Calculated properties

Task: estimate the r2SCAN result for a Ga atom (bonded to 4 O; 3.58 Å from the defect) at interstitial H (charge -1; as H on metal; nearest metals In at 1.8 Å, Zn at 1.9 Å, Zn at 2.1 Å, Zn at 2.3 Å and In at 3.2 Å) in amorphous phase of InGaZnO4 (3 K/ps quench) (remark: not checked against measurements; a learned potential made the glass; usually not the lowest form at this charge; includes a lasting rearrangement of the glass; without the cell's charged background, about 0.2 eV higher per unit of positive charge; with the core hole its sign may differ).
Answer: initial-state Ga 1s core-level shift (CLS) from the mean Ga binding energy in the defect-free film 0.14 eV and Ga 1s binding energy shift in the initial-state approximation, relative to the same atom without the defect 0.12 eV